DFT results

With DFT-LDA, we obtain for W₃Pd₃SiGe₂ (space group P6̄) (remark: doubtful: the cell and its end members may not have kept one structure) an excess enthalpy over a mechanical mixture of P6̄2m WPdGe and P6̄2m WPdSi of -10.35 meV atom⁻¹.